{"formula": "KIBr4", "sg": "#140", "xc": "DD-r2SCANH with spin-orbit coupling", "excess of the least direct gap over the band gap by DD-r2SCANH [eV]": 0.03}
{"formula": "CaIn2P2", "sg": "P63/mmc", "xc": "DD-r2SCANH with spin-orbit coupling", "excess of the least direct gap over the band gap by DD-r2SCANH [eV]": 0.20}
{"formula": "Ba2PI", "sg": "#164", "xc": "DD-r2SCANH with spin-orbit coupling", "excess of the least direct gap over the band gap by DD-r2SCANH [eV]": 0.02}
{"formula": "LiBr2", "sg": "I4/mmm", "xc": "DD-r2SCANH with spin-orbit coupling", "excess of the least direct gap over the band gap by DD-r2SCANH [eV]": 0.00}
{"formula": "Tl4BSe3Cl", "sg": "#160", "xc": "DD-r2SCANH with spin-orbit coupling", "excess of the least direct gap over the band gap by DD-r2SCANH [eV]": 0.37}
{"formula": "Nb2CaO6", "sg": "#60", "xc": "DD-r2SCANH with spin-orbit coupling", "excess of the least direct gap over the band gap by DD-r2SCANH [eV]": 0.06}
{"formula": "NbSBr", "sg": "#160", "xc": "DD-r2SCANH with spin-orbit coupling", "excess of the least direct gap over the band gap by DD-r2SCANH [eV]": 0.43}
{"formula": "NbGaSr2O6", "sg": "#12", "xc": "DD-r2SCANH with spin-orbit coupling", "excess of the least direct gap over the band gap by DD-r2SCANH [eV]": 0.00}
{"formula": "Zn2PF", "sg": "#4", "xc": "DD-r2SCANH with spin-orbit coupling", "excess of the least direct gap over the band gap by DD-r2SCANH [eV]": 0.00}
{"formula": "K3BP2", "sg": "#15", "xc": "DD-r2SCANH", "excess of the least direct gap over the band gap by DD-r2SCANH [eV]": 0.19}
{"formula": "HfNI", "sg": "Pmmn", "xc": "DD-r2SCANH with spin-orbit coupling", "excess of the least direct gap over the band gap by DD-r2SCANH [eV]": 0.00}
{"formula": "V2SrO6", "sg": "#12", "xc": "DD-r2SCANH with spin-orbit coupling", "excess of the least direct gap over the band gap by DD-r2SCANH [eV]": 0.06}
{"formula": "B-Ta2O5", "xc": "DD-r2SCANH with spin-orbit coupling", "excess of the least direct gap over the band gap by DD-r2SCANH [eV]": 0.22}
{"formula": "SrCaSi2P4", "sg": "I-4", "xc": "DD-r2SCANH with spin-orbit coupling", "excess of the least direct gap over the band gap by DD-r2SCANH [eV]": 0.00}
{"formula": "KCl3", "sg": "#205", "xc": "DD-r2SCANH", "excess of the least direct gap over the band gap by DD-r2SCANH [eV]": 0.03}
{"formula": "ordered SrSn0.5Ge0.5O3", "sg": "#87", "xc": "DD-r2SCANH with spin-orbit coupling", "excess of the least direct gap over the band gap by DD-r2SCANH [eV]": 0.00}